Pt$_4$NiAl$_2$Ge$_3$ (Amm2) | PBEsol | formation energy from the elements: -0.42 eV atom⁻¹
Na$_2$ZnGeTe$_4$ (I$\bar{4}$) | MS2 (remark: doubtful: it includes the strain energy of another functional's geometry) | formation energy from the elements: -0.50 eV atom⁻¹
YHfPt$_2$ (P4/mmm) | revTPSS (remark: doubtful: it includes the strain energy of another functional's geometry) | formation energy from the elements: -1.04 eV atom⁻¹
CoSn2 (I4/mcm) | HSE06 (remark: doubtful: it includes the strain energy of another functional's geometry) | formation energy from the elements: 0.15 eV atom⁻¹
Pb$_2$AlBiO$_6$ (Fm$\bar{3}$m) | PBEsol | formation energy from the elements: -1.49 eV atom⁻¹
IrSF (P3m1) | SCAN+rVV10 | formation energy from the elements: -0.97 eV atom⁻¹
CuSn$_3$O$_4$ (P4mm) | rev-vdW-DF2 | formation energy from the elements: -1.21 eV atom⁻¹
MgHg$_5$Te$_6$ (R32) | r2SCAN | formation energy from the elements: -0.21 eV atom⁻¹
ordered Sc$_{1.5}$Ga$_{0.5}$N (P6$_3$/mmc) | r2SCAN | formation energy from the elements: -1.67 eV atom⁻¹
Pt3AgCu4In4 (P3m1) | r2SCAN (remark: doubtful: it includes the strain energy of another functional's geometry) | formation energy from the elements: -0.16 eV atom⁻¹
Ta$_2$Nb$_4$FeIr (Pm) | HSE06 (remark: doubtful: it includes the strain energy of another functional's geometry) | formation energy from the elements: -0.13 eV atom⁻¹
ordered Ta$_{0.5}$Nb$_{0.5}$Zn$_3$ (P4/mmm) | PBEsol | formation energy from the elements: -0.13 eV atom⁻¹
CoAlY (Pnma) | PBEsol | formation energy from the elements: -0.45 eV atom⁻¹
CrFe2Pt (I-4m2) | SevenNet-l3i5 (machine-learned potential) | formation energy from the elements: -0.03 eV atom⁻¹
TiWS$_3$Se (R3m) | r2SCAN (remark: doubtful: it includes the strain energy of another functional's geometry) | formation energy from the elements: -1.05 eV atom⁻¹
Ti2Al3Co3 (R-3m) | LDA (remark: doubtful: it includes the strain energy of another functional's geometry) | formation energy from the elements: -0.39 eV atom⁻¹